Calculated properties

[DFT (r2SCAN)] LaPdGaN (P4/nmm): formation energy = -1.1 eV/atom
[DFT (r2SCAN)] SrSc2Pt2 (I4/mmm): avg. Bader vol. (Sr) = 19.8 Å^3, avg. Bader vol. (Sc) = 12.3 Å^3, avg. Bader vol. (Pt) = 36.0 Å^3